At the r2SCAN-D4//ωB97X-D3(BJ) level, the gas-phase dissociation Ni(CO)2(OH2) → Ni(CO)(OH2) + CO (remark: not checked against measurements) shows a bond dissociation energy at 0 K of 1.64 eV.

According to a collision-limit estimate on PBE0-D3(BJ), the gas-phase reaction SiH3Me → SiH2Me + H (remark: not checked against measurements) has a log10 of an upper bound on the high-pressure rate constant in s⁻¹ (200 °C) of -23.3, a log10 of an upper bound on the high-pressure rate constant in s⁻¹ (300 °C) of -16.2 and a log10 of an upper bound on the high-pressure rate constant in s⁻¹ (400 °C) of -11.2.

At the harmonic transition-state theory on RPBE//rev-vdW-DF2 level, the step NH₃* + F* → NH₂* + HF* on RuAl(100) with Al termination shows a log10 of the backward rate constant in s⁻¹ (300 °C, per site at unit coverages) of 10.6.

According to harmonic transition-state theory on r2SCAN+rVV10//rev-vdW-DF2, the AlH₃Cl* + CoCl* → AlH₂Cl* + CoHCl* step on the (110) surface of CoAl with mixed Al/Co termination (remark: the same calculation in rev-vdW-DF2 missed its lab check on barriers; the energy of spin polarization is rev-vdW-DF2's; the program warned about an electronic state; the slab's lower magnetic state isn't used) has a log10 of the forward rate constant in s⁻¹ (200 °C, per site at unit coverages) of -2.1, a log10 of the forward rate constant in s⁻¹ (300 °C, per site at unit coverages) of 0.5, a log10 of the forward rate constant in s⁻¹ (400 °C, per site at unit coverages) of 2.4 and a log10 of the backward rate constant in s⁻¹ (300 °C, per site at unit coverages) of -6.0.

At the transition-state theory on r2SCAN+rVV10 (no better than guessing on published processes) level, the initial uptake of tricarbonyl(trimethylenemethane)ruthenium after the inhibitor trimethoxy(propyl)silane (100 Pa; a layer with a one-molecule gap in each cell wherever it stays) on bare Ru(0001) against ZrO₂(1̄11) (monoclinic, hydroxylated, 4.5 bridging OH per nm²) (precursor at 10 Pa) (remark: this method missed its lab check on sticking probabilities; first steps on ideal surfaces, not a film's selectivity; the limits are for a further step that takes 1 s or no time; this approach missed its lab check on selectivity; uptake on Ru(0001) may be too high; uptake on ZrO2 may be too low) shows a lower limit of log10 of the uptake rate on Ru(0001) over that on ZrO2 (150 °C) of 0.0, a lower limit of log10 of the uptake rate on Ru(0001) over that on ZrO2 (250 °C) of 6.0, a lower limit of log10 of the uptake rate on Ru(0001) over that on ZrO2 (350 °C) of 5.7, a upper limit of log10 of the uptake rate on Ru(0001) over that on ZrO2 (150 °C) of 14.0, a upper limit of log10 of the uptake rate on Ru(0001) over that on ZrO2 (250 °C) of 12.8 and a upper limit of log10 of the uptake rate on Ru(0001) over that on ZrO2 (350 °C) of 11.5.

According to PBEsol, Ti lattice sites left vacant at random in titanium carbide (space group Fm3̄m, no. 225) (2.9 per 100 lattice sites, or 6% of the Ti sites) has a typical distance from Ti to the nearest Ti of 3.01 Å, a typical distance from Ti to the nearest C of 2.12 Å and a typical distance from C to the nearest C of 3.00 Å.

According to ωB97M-V/SMD//B3LYP-D4, the aqueous cleavage of the B-O bond of B(OH)2-OSi(OH)3 (a cluster model of borosilicate glass) by HF2⁻ (3 further explicit waters, etchant at 1 mol/L, associative path) (remark: this method missed its lab check; a lower path may exist) has a gas-phase electronic part of the Gibbs energy barrier at 25 °C of -106.8 kJ/mol, a continuum solvation part of the Gibbs energy barrier at 25 °C of 79.5 kJ/mol, a zero-point part of the Gibbs energy barrier at 25 °C of 7.9 kJ/mol, a thermal enthalpy part of the Gibbs energy barrier at 25 °C of 0.1 kJ/mol and an entropic (-TΔS) part of the Gibbs energy barrier at 25 °C of 53.3 kJ/mol.

According to a collision-limit estimate on ωB97M-V//PBE0-D3(BJ), the gas-phase reaction HfCl2(OH)2 → HfCl(OH)2 + Cl (remark: not checked against measurements) has a log10 of an upper bound on the high-pressure rate constant in s⁻¹ (200 °C) of -40.0, a log10 of an upper bound on the high-pressure rate constant in s⁻¹ (300 °C) of -30.2 and a log10 of an upper bound on the high-pressure rate constant in s⁻¹ (400 °C) of -23.2.

At the ωB97X-D3(BJ) level, the vapor-phase ligand metathesis of SnCl₄ with SiH₂I₂ giving SnCl₃I and SiH₂ClI shows a Sn-I distance (new bond in the first product) of 2.59 Å, a Sn-I Mayer bond order (new bond in the first product) of 1.11, a Hirshfeld charge on the Sn in the first product of 0.49 e, a Si-Cl distance (new bond in the second product) of 2.04 Å, a Si-Cl Mayer bond order (new bond in the second product) of 1.18 and a Hirshfeld charge on the Si in the second product of 0.30 e.

According to r2SCAN+rVV10, the band of the bend of CH bonded to two C and Hf (mixed with the C-C stretch of CH bonded to two C and Hf; the highest in wavenumber of 5 such; 2 modes per cell) at the reacting site after the step N-H* + HfCp(NMe2)3 → N-Hf(C5H5)(NMe2)2* + HNMe2 on (0001) surface of β-Si₃N₄ bearing 6.0 NH₂ and 6.0 NH per square nanometer (1.5 nm² cell) (remark: not checked against measurements; the product may have lower forms) has an infrared intensity (per cell, field normal to the surface) of 0.6 km/mol.

According to r2SCAN ΔSCF, an O atom (neighbours Ga at 1.81 Å (which has 4 O), Zn at 1.90 Å (4 O), In at 2.08 Å (4 O); 2.91 Å from the defect) at interstitial H (charge -1; as H on metal; nearest metals In at 1.8 Å, Ga at 2.7 Å, Zn at 2.9 Å, Ga at 2.9 Å and In at 2.9 Å) in non-crystalline InGaZnO₄ formed by cooling at 3 kelvin per picosecond (remark: not checked against measurements; a learned potential made the glass; usually not the lowest form at this charge; includes a lasting rearrangement of the glass; without the cell's charged background, about 0.2 eV higher per unit of positive charge) has a core-level O 1s binding-energy shift (relative to its element's mean in the defect-free film) of 0.12 eV.

According to ωB97M-V//ωB97X-D3(BJ), gaseous Ge2H6 (name: digermane) (remark: the ion is at best metastable) has a Ge 4p share of the extra electron's orbital in the relaxed anion of 50 %, a Ge 4s share of the extra electron's orbital in the relaxed anion of 26 %, a H 1s share of the extra electron's orbital in the relaxed anion of 21 % and a root-mean-square radius of the extra electron's orbital in the relaxed anion of 2.6 Å.

At the transition-state theory on rev-vdW-DF2//r2SCAN+rVV10 level, the reaction O-[C3H9Si]* + Ru(acac)3 → O-Ru(acac)2* + [C3H9Si]acac (Ru(acac)3 = tris(acetylacetonato)ruthenium) at a full inhibitor layer of (dimethylamino)trimethylsilane (bound by SiMe3(NMe2) + H* → SiC3H9* + C2H7N; 0.7 per nm²) on methylated amorphous SiO₂ with 2.8 Si-CH₃/nm² and 1.4 OH/nm² (model of SiOCH) (1.45 nm² cell, gas at 10 Pa) (remark: not checked against measurements; a higher saddle may lie on the way; crowded by its periodic images; from a constrained structure, not a true saddle; one patch of a glass that a learned potential made; the slab may have a lower form; with estimated vibrations) shows a log10 of the rate constant of the reaction from the adsorbed state in s⁻¹ (250 °C) of -17.2.

At the binary-encounter-Bethe (BEB) theory on Hartree-Fock orbitals with an ωB97M-V threshold level, gaseous GeH2(NMe2)2 (name: bis(dimethylamino)germane) (remark: not checked against measurements) shows a peak total electron-impact ionization cross section of 19.4 Å² and an electron energy at the peak of the ionization cross section of 74 eV.

At the HSE06 ΔSCF on r2SCAN+rVV10 geometries level, a C atom (in C4F5; bonded to 2 C, and to Si of the surface) of reacted hexafluorobutadiene (split into C4F5 (on Si) and F (on Si)) on Si(100)-(2×1) with every dimer capped by one OH and one H, the OH groups aligned on one side of the row (coverage 0.85 per nm²) (remark: its lab check passed, but had no case like this; other products may be lower) shows a core-level C 1s binding energy (from the vacuum level of the adsorbate-free surface, calibrated to one measured line) of 289.49 eV.

At the ωB97X-D3(BJ) level, the TS for gas-phase activation of N₂H₄ by Ru(CO)₃ via oxidative addition to form Ru(NH₂)₂(CO)₃ (singlet path) (remark: spin-contaminated) shows a N-N distance (breaking bond) of 1.89 Å, a N-N Mayer bond order (breaking bond) of 0.57, a Ru-N distance (shorter forming bond) of 2.03 Å, a Ru-N Mayer bond order (shorter forming bond) of 0.56, a Ru-N distance (longer forming bond) of 2.19 Å and a Ru-N Mayer bond order (longer forming bond) of 0.51.

According to scalar-relativistic LDA, an isolated Mg⁰–Sc⁰ atom pair (lowest electronic state found, relative to the separate atoms) (remark: not checked against measurements) has an interaction energy (1.6 Å apart) of 7.335 eV, an interaction energy (1.8 Å apart) of 3.801 eV, an interaction energy (2 Å apart) of 1.794 eV, an interaction energy (2.2 Å apart) of 0.635 eV, an interaction energy (2.4 Å apart) of 0.010 eV and an interaction energy (2.6 Å apart) of -0.270 eV.

At the PBE0-D3(BJ) level, the gas-phase reaction BH2(OSiMe3) → BH + SiMe3(OH) shows a magnitude of the transition state's imaginary frequency of 1370 cm-1, a B-H distance in the transition state (breaking bond) of 1.549 Å, a B-O distance in the transition state (breaking bond) of 1.540 Å and a O-H distance in the transition state (forming bond) of 1.053 Å.

According to DD-RSH-CAM, interstitial K in monoclinic HfO2 (space group P21/c) (remark: the carriers may be the host's own; a lower state may be missing; a further charge may be stable; this method missed its lab check) has a highest stable charge of 1 e and a lowest stable charge of 0.00 e.

According to rev-vdW-DF2, an adlayer of NH2 on Mo/Si-terminated tetragonal MoSi2(110) (1.25 nm² cell) (remark: not checked against measurements; the surface itself rearranges) has a mean formation energy per adsorbate (11.2 per nm², against NH3(g) and H2(g)) of -0.36 eV, a mean formation energy per adsorbate (12.8 per nm², against NH3(g) and H2(g)) of -0.27 eV and a mean formation energy per adsorbate (14.4 per nm², against NH3(g) and H2(g)) of -0.05 eV.

At the ωB97M-V/SMD//B3LYP-D4 with no outer waters level, In(H₂NSO₃)(H₂O)₅²⁺ (aq) (octahedral, singlet, ligand bound by 1 amide N; ligand, in any protonation state: sulfamate) shows a Wiberg bond order from In to the ligand's amide N of 0.37, a lowest Wiberg bond order from In to water of 0.32 and a highest Wiberg bond order from In to water of 0.33.

At the PBE0-D3(BJ)//ωB97X-D3(BJ) level, the gas-phase dissociation ZnMe(CH2SiMe3) → ZnMe + CH2SiMe3 (remark: not checked against measurements) shows a bond dissociation energy at 0 K of 3.08 eV.

According to RPBE//r2SCAN+rVV10, the reaction MoO2Cl2 → MoOCl2* + O* (dissociative adsorption) on bare Al(111) (1.10 nm² cell) (remark: not checked against measurements; other bonds change too) has a reaction energy (from the separated reactants to the product) of -2.21 eV.

According to r2SCAN-D4//ωB97X-D3(BJ), the gas-phase dissociative ionization e⁻ + Me2NNH2 → CH3NNH2 + CH3⁺ + 2 e⁻ (parent molecule: 1,1-dimethylhydrazine) has a thermochemical threshold energy at 0 K of 12.45 eV.

According to optB88-vdW//r2SCAN+rVV10, the reaction [C6H3N3]H* + RuO4 → [C6H3N3]ORuO2(OH)* at a full inhibitor layer of benzotriazole (bound by benzotriazole → C6H4N3* + ½ H2; 5.0 per nm²) on bare TiN(100) (1.78 nm² cell) (remark: not checked against measurements; from a constrained structure, not a true saddle; the true top may be higher) has a transition-state energy (relative to the separated reactants) of -0.12 eV.

According to r2SCAN + transition-state theory with r2SCAN vibrations, the titanium self-interstitial in Al₂Ti (space group Cmmm, no. 65) (with the a axis shorter than b) (remark: this method missed its lab check on diffusion in compounds; a lower path may exist; uses lower magnetic states in which it wasn't relaxed) has a log10 of the defect's own diffusion coefficient in cm²/s at 300 °C (along a) of -12.5.

At the rev-vdW-DF2 level, the formation of GaI₃(g) from 1/2 Ga₂I₆(s) (molecular crystal, space group P21/c, 2 formula units per primitive cell) (remark: this method missed its lab check on differences between like compounds; probably too high, as the crystal has no thermal expansion or disorder) shows a sublimation entropy at 298 K and 1 bar of 177 J/(mol K).

At the r2SCAN+rVV10 level, a free-standing (001) film of 4 cation layers cut from tetragonal (P42/nmc) Hf0.5Zr0.5O2 (indexed on a 3.6 × 3.6 × 5.2 Å cell, Hf and Zr in alternate planes, with 2 H2O taken up on each face per 26 Å² cell) (remark: the same calculation in HSE06 missed its lab check; it may have no barrier to the lower form; sensitive to the arrangement of H; only metastable; the k-mesh can miss a band edge) shows an ionisation energy (from the bulk band edge, face with the higher vacuum level) of 6.03 eV and an ionisation energy (from the bulk band edge, face with the lower vacuum level) of 5.46 eV.

At the rev-vdW-DF2 on r2SCAN+rVV10 geometries level, the reaction Si-O + HBr → Si-Br + H-O of one molecule with one Si-O bond in organosilicate glass (SiCOH) in porous form (methyl:Si = 2:3, cell formula Si₂₇C₁₈O₄₅H₅₄) (at one 1.62 Å bond picked as typical, with the attacked Si bonded to 3 O and 1 C, and the leaving O to 2 Si at an angle of 141° to the bond) (remark: not checked against measurements; the glass is a bond-switching model) shows an energy of the molecule beside the bond before it reacts (relative to the free gas and the empty glass) of -0.34 eV.

At the r2SCAN with HSE06 band edges level, interstitial Cl in wurtzite InN (space group P63mc) (remark: a lower state may be missing; this method missed its lab check) shows a highest stable charge of 1 e and a lowest stable charge of 0.00 e.

At the ωB97M-V/SMD//B3LYP-D4 level, the aqueous cleavage of the Ge-Ge bond of Ge(SiH3)2(OH)-GeH3 (a cluster model of SiGe) by HF2⁻ (3 further explicit waters, etchant at 1 mol/L, direct path with no adduct) (remark: this method missed its lab check) shows a Gibbs energy of the reactant complex relative to the separated reactants (25 °C) of 22.3 kJ/mol, a Gibbs energy of the first transition state relative to the separated reactants (Ge-F forms and Ge-Ge breaks, 25 °C) of 124.3 kJ/mol, a Gibbs energy of the first intermediate relative to the separated reactants (with the bond broken and a new group on the center, 25 °C) of 116.3 kJ/mol, a Gibbs energy of the second transition state relative to the separated reactants (Ge-F forms and 2 H transfers, 25 °C) of 134.2 kJ/mol, a Gibbs energy of the second intermediate relative to the separated reactants (with the bond broken and a new group on the center, 25 °C) of 125.8 kJ/mol and a Gibbs energy of the product complex relative to the separated reactants (25 °C) of 6.1 kJ/mol.

At the PBEsol level, rutile TiO₂ with 2 Ti replaced by Al and 1 oxygen vacancy in a supercell of 8 formula units (lowest arrangement found, (101) film at +2% biaxial strain, space group P1, the ideal rutile cell's axes) (remark: the same calculation in PBEsol on the r2SCAN+rVV10 structure missed its lab check) shows an optical permittivity along a of 5.32, an optical permittivity along b of 5.37 and an optical permittivity along c of 6.41.